Computed values

crystal & symmetry & method & remark & result & experiment \\
\hline
NbSeF$_2$ & P$\bar{1}$, no. 2 & r2SCAN+rVV10 & - & highest magnetic moment on any atom 0.50 Bohr magnetons; μ$_{0M}$ 0.00 T; spin polarization ratio at the Fermi energy (absolute value) 0.00 %; E(lowest non-FM order) − E(FM) -5 meV per magnetic atom & - \\
calcium lanthanum samarium oxide Ca$_7$La$_2$Sm$_2$O$_9$ & I4/mmm, no. 139 & r2SCAN & 4f moments left out & highest magnetic moment on any atom 0.13 Bohr magnetons; μ$_{0M}$ 0.04 T; spin polarization ratio at the Fermi energy (absolute value) 54 % & - \\
La$_4$Co$_2$Sn$_5$ intermetallic & C2/m, no. 12 & r2SCAN & - & highest magnetic moment on any atom 1.67 Bohr magnetons; μ$_{0M}$ 0.00 T; spin polarization ratio at the Fermi energy (absolute value) 0.00 %; E(lowest non-FM order) − E(FM) -12 meV per magnetic atom & - \\
CuSnO3 & Ibca & r2SCAN+U & - & highest magnetic moment on any atom 0.72 Bohr magnetons; μ$_{0M}$ 0.00 T; E(lowest non-FM order) − E(FM) -5 meV per magnetic atom & - \\
iron gallium antimonide Fe$_3$GaSb$_2$ & P6/mmm, no. 191 & r2SCAN & - & highest magnetic moment on any atom 2.61 Bohr magnetons; μ$_{0M}$ 0.79 T; spin polarization ratio at the Fermi energy (absolute value) 26 %; E(lowest non-FM order) − E(FM) 55 meV per magnetic atom & - \\
FeBSe$_3$ & R$\bar{3}$, no. 148 & r2SCAN+rVV10 & the magnetic order is undecided & highest magnetic moment on any atom 2.12 Bohr magnetons; μ$_{0M}$ 0.00 T & - \\
CoO & Pm-3n & r2SCAN+U & - & highest magnetic moment on any atom 2.48 Bohr magnetons; μ$_{0M}$ 0.00 T; E(lowest non-FM order) − E(FM) -64 meV per magnetic atom & CoO (NaCl type, Fm-3m): ordered moment 3.8 μB (for Co, extrapolated to 0 K) \\
scandium nitride Sc$_4$N & I$\bar{4}$3m, no. 217 & r2SCAN & the magnetic order is undecided & highest magnetic moment on any atom 0.19 Bohr magnetons; μ$_{0M}$ 0.04 T; spin polarization ratio at the Fermi energy (absolute value) 18 %; E(lowest non-FM order) − E(FM) -5 meV per magnetic atom & - \\